Simulation summary

V2Se9 (C2/c) by r2SCAN -> magnon bandwidth 112 meV, minimum spin-wave velocity 14 km/s
NiPSe<sub>3</sub> (R-3, rhombohedral) by r2SCAN -> magnon bandwidth 69 meV, minimum spin-wave velocity 6.9 km/s
MnFeCrO<sub>4</sub> (manganese iron chromium oxide) (P4<sub>1</sub>22, tetragonal) by r2SCAN -> magnon bandwidth 91 meV
AgNiNpO6 (P-31c) by r2SCAN -> magnon bandwidth 181 meV
Ti3Fe2Ag (P4/mmm) by r2SCAN -> magnon bandwidth 488 meV, maximum magnon velocity 24 km/s, minimum spin-wave velocity 15 km/s
HfZrFe2 (P4/mmm) by r2SCAN -> magnon bandwidth 387 meV, maximum magnon velocity 74 km/s
Ti<sub>3</sub>NbMn<sub>2</sub> intermetallic (P4/mmm, tetragonal) by r2SCAN -> magnon bandwidth 420 meV
Sc<sub>3</sub>Co<sub>2</sub> intermetallic (C2/m, monoclinic) by r2SCAN -> magnon bandwidth 434 meV, maximum magnon velocity 50 km/s